According to r²SCAN+U, AlIn₂FeO₆ (R3) has a log-log slope of magnetic moment versus volume of 0.02 and a bulk modulus B of 183 GPa.
At the r²SCAN+rVV10 level, Pm₃NdCs₄Se₈ (R3̄m) shows an in-plane electron effective mass m*ab of 0.45 mₑ and an effective mass of electrons along the crystallographic c axis of 0.61 mₑ.